GdAg18Rh5F36 (C2/m) / r2SCAN meta-GGA (remark: the magnetic order is undecided) / maximum local magnetic moment 6.83 μ_B / magnetisation μ0M 0.10 T / energy of the lowest non-ferromagnetic order relative to the ferromagnetic state 0.0 meV per magnetic atom